formula, space group, system, method, remark, average DOS within approximately ±0.2 eV of the Fermi level [states/eV per atom]
monoclinic Ba4Ag2N(010) surface, "P21/m, #11", 7.7 Å slab, r2SCAN, "doubtful: the cells may differ in a second way, such as a distortion that only some of them made, so their differences needn't come from the stated change", 0.727
orthorhombic V2Ru2Ga, "Cmcm, #63", -, WC, -, 0.488
tetragonal Mg2Y3(101) surface, "P4/mmm, #123", 10.9 Å slab, HSE06, -, 0.989
monoclinic SrZn2Sn2(100) surface, "P21/m, #11", 18.7 Å slab, PBEsol, -, 0.286